Calculated properties

KLuHf₂Se₆ (space group Amm2, orthorhombic) was studied in GGA-PBE, where its atomic volume equals 29 Å3/atom.

Within GGA-PBEsol, InGa₂P₃ (space group C222₁, orthorhombic) is found to have an atomic volume of 22 Å3/atom.